[SOGGA11] Mo2WMn6Pt3 (C2/m) (remark: doubtful: it includes the strain energy of another functional's geometry): energy of mixing from MoMn2Pt and WMn2Pt in the P4/mmm structure = 0.136 meV/atom